CsCl-type RuSi(110) / 6.7 Cl atoms nm⁻² / CsCl-type RuSi(110), from bottom to top, no twist between close-packed directions
functional: PBEsol + Landauer transport
remark: the same calculation in r2SCAN missed its lab check on sharp joins of pure metals; an idealized interface
specific resistance: 6.53 fΩ m²
mean electron reflection probability: 74.8 %
Landauer conductance per area: 0.1146 ×10¹⁵ S/m²